| Crystal | Symmetry | System | Theory | Remark | Result |
|---|---|---|---|---|---|
| ordered Zr0.5Ti0.5Si2(010) | Amm2, No. 38 | 7.1 Å film | LDA | - | mean nearest-neighbour distance 2.477 angstrom; geometric slab thickness excluding atomic radii 5.889 angstrom; smallest interatomic separation 2.365 angstrom |
| Mn2PtNi(110) | Pmmm, No. 47 | 6.2 Å film | LDA | doubtful | mean nearest-neighbour distance 2.263 angstrom; geometric slab thickness excluding atomic radii 4.128 angstrom; smallest interatomic separation 2.053 angstrom |
| ordered InP0.5As0.5(11-20) | R3m, No. 160 | 6.4 Å film | PBE | - | mean nearest-neighbour distance 2.591 angstrom; geometric slab thickness excluding atomic radii 4.893 angstrom; smallest interatomic separation 2.544 angstrom |
| ThSi2-type BaGe2(110) | I41/amd, No. 141 | 5.0 Å film | PBEsol | - | mean nearest-neighbour distance 2.753 angstrom; geometric slab thickness excluding atomic radii 3.629 angstrom; smallest interatomic separation 2.413 angstrom |
| chalcopyrite CuAlSe2(110) | I-42d, No. 122 | 6.0 Å film | PBE | - | mean nearest-neighbour distance 2.376 angstrom; geometric slab thickness excluding atomic radii 4.642 angstrom; smallest interatomic separation 2.337 angstrom |
| ScHfCo2(110) | Fm-3m, No. 225 | 4.4 Å film | PBE | - | mean nearest-neighbour distance 2.498 angstrom; geometric slab thickness excluding atomic radii 2.519 angstrom; smallest interatomic separation 2.483 angstrom |
| zinc-blende ScN(110) | - | 10.3 Å film | r2SCAN | - | mean nearest-neighbour distance 2.058 angstrom; geometric slab thickness excluding atomic radii 8.450 angstrom; smallest interatomic separation 2.014 angstrom |
| BaSi2 | - | (11-20) film, about 10 Å thick, with Sc for the outermost Ba | PBEsol | - | mean nearest-neighbour distance 2.682 angstrom; thickness t measured between outermost atomic centres 8.418 angstrom; separation between a replacement atom and the closest atom in the rest of the thin film 3.166 angstrom |